With mBEEF, we obtain for K2YBiSe2S2 (No. 10) a mixing energy relative to K2YBiS4 and K2YBiSe4 in the P2/m structure of 3.724 meV atom⁻¹.